Simulation summary

With DFT (PBEsol), we obtain for orthorhombic sodium cadmium antimonide NaCdSb [Pnma] (+1.2% biaxial strain in the (100) plane) a volume of 27 Å3/atom. Calculations on cubic cesium tungsten nitride CsW2N6 [Fd-3m] with PET-MAD-S 1.6 (machine-learned potential) (remark: without LO-TO splitting) yield a highest optical phonon frequency at Γ of 804 cm⁻¹. Calculations on monoclinic GeSi3C3Sn [Cm] (+3% uniaxial strain along [100], other dimensions held) with DFT (PBEsol) (remark: doubtful: the gap is so narrow that the bands may be crossed or inverted) yield a computed energy gap of 0.1 eV. Calculations on hexagonal Ag-Au-Pd compound AgAu4Pd [P-6m2] with PET-OMat-S (machine-learned potential) yield an E_form of 0.0 eV atom⁻¹. Experiment gives GaP (F-43m) a smallest direct gap of 2.77 eV (298 K, spectroscopic ellipsometry). With GW (G₀W₀@LDA), we obtain for zinc-blende GaP [F-43m] a computed lowest direct bandgap of 2.315 eV. With DFT (PBE), we obtain for tetragonal Zn4ZrSb2As2 [P4/mmm] (+3% biaxial strain in the (001) plane, other dimensions held) an average DOS within approximately ±0.2 eV of the Fermi level of 0.315 states/eV per atom and an avg. in-plane stress (+ = tension) of 3.257 GPa. With DFT (PBE), we obtain for HInO2 [Pa-3] (started as P213) (remark: doubtful: it includes the strain energy of another functional's geometry) an E − E(Pmn21) of 39.80 meV per atom. Calculations on SrAl2ZrO6 [P4/mmm] with PBE+U yield an orientationally averaged effective hole mass (harmonic average) of 0.779 m_0. Calculations on Mn2MgF6 [P-3m1] with DFT (PBE) (remark: not the ground state) yield a crystal density of 3.999 g/cm³, an average distance from each atom to its closest neighbor of 2.192 Å, a unit cell dimension a of 3.660 Å, a c of 8.882 Å and an average nearest-neighbor distance at the 8-coordinate Mn site of 2.257 Å. Calculations on orthorhombic GeSi2O6 [C222] (+1.5% uniaxial strain along [001]) with HSE06@PBE yield a computed energy gap of 6.7 eV. Calculations on tetragonal lead titanium tin oxide PbTi2SnO6 [P4/mmm] with SevenNet-l3i5 (machine-learned potential) yield a lowest Γ-point phonon frequency excluding acoustic modes (imaginary reported as negative) of -198.8 cm⁻¹. Calculations on tetragonal lanthanum iron aluminum oxide La2FeAlO6 [P4/mmm] (at 1.5 GPa) with DFT (PBE) (remark: doubtful) yield a largest on-site spin moment of 2.249 μB. Calculations on a nanosheet of TaSnS2Se2 with WC yield an average DOS within approximately ±0.2 eV of the Fermi level of 0.410 states/eV per atom. With DFT-LDA, we obtain for trigonal In3NPAs [P3m1] an average DOS within approximately ±0.2 eV of the Fermi level of 0.127 states/eV per atom. Calculations on orthorhombic MgAg2SiS4 [Pmn21] with PET-OMat-S (machine-learned potential) yield a volume of 22 Å3/atom. Experiment gives AlP (F-43m) a zone-centre TO phonon of 439 cm⁻¹ (sphalerite, 298 K). With r2SCAN meta-GGA, we obtain for cubic AlP (remark: without LO-TO splitting) a highest optical phonon frequency at Γ of 439 cm⁻¹.